First-principles data

compound, space group, system, theory, remark, E_vac − E_F [eV]
IrIn2(1 0 1) surface, "I4/mcm, no. 140", 10.7 Å film, hybrid DFT (HSE06), -, 4.35
TiTa4W5(1 0 1) surface, "P4/mmm, no. 123", 9.4 Å film, DFT (r2SCAN), -, 3.95
TiSe(1 1 0) surface, "Pnma, no. 62", 6.0 Å film, DFT-PBEsol, -, 3.88
V3Cr5(1 1 0) surface, "P4/mmm, no. 123", 4.0 Å film, hybrid DFT (HSE06), -, 4.70
ScHf4Rh5(1 1 0) surface, "P4/mmm, no. 123", 6.9 Å film, DFT (LDA), -, 3.92
CrP2, -, "(100) thin film, about 7 Å thick, with W for the outermost Cr", DFT (r2SCAN), -, 4.61
Mn2As, F-43m, "(110) surface, 7.7 Å film", DFT-PBEsol, doubtful, 4.47
MnPt2Al, P4/mmm, "(110) surface, 8.0 Å film", DFT-PBEsol, not the ground state, 4.75
LaRh2P2(1 0 0) surface, "I4/mmm, no. 139", 4.1 Å film, r2SCAN+SOC, -, 3.97
SnGeSe3, "P-31m, no. 162", "2D sheet, 1 layer", r2SCAN+rVV10, -, 5.20
RhGeTe(0 1 0) surface, "Pbca, no. 61", 9.6 Å film, HISS, doubtful, 4.75
MgSc3Pd2(1 1 0) surface, "P4/mmm, no. 123", 7.1 Å film, DFT (r2SCAN), -, 3.63
La2Zr3Zn2(11-20) surface, "R3m, no. 160", 10.2 Å film, vdW-DF-cx, -, 2.41
Sb3Se4, "R-3m, no. 166", "2D sheet, 1 layer", HSE12s, doubtful, 4.54
La2IrRhB2N2, P-4m2, "(001) surface, 7.5 Å film", DFT-PBEsol, -, 2.06
WNiSi, -, "(001) film, about 10 Å thick (on the ordered crystal's own axes), with Mo for the outermost W", DFT (LDA), -, 4.43